* reaction Rh(cod)(Cp)* → Rh(Cp)* + cod* on Rh(111) precovered with 5.1 O per nm², 1.57 nm² cell, cod: 1,5-cyclooctadiene: optB88-vdW//rev-vdW-DF2 (remark: the same calculation in rev-vdW-DF2 missed its lab check on clean surfaces' barriers; any barrier to entering the layer is left out; DFT didn't follow the whole path) E_TS relative to the gas-phase reactant -0.09 eV